Within r²SCAN, MgHgS2 (P-4m2) is found to have a mean Mg on-site force constant of 107 N/m, a mean Hg on-site force constant of 70 N/m and a mean S on-site force constant of 119 N/m. Within r²SCAN, TaMn2 (P63/mmc) is found to have a mean Ta on-site force constant of 173 N/m and a mean Mn on-site force constant of 174 N/m.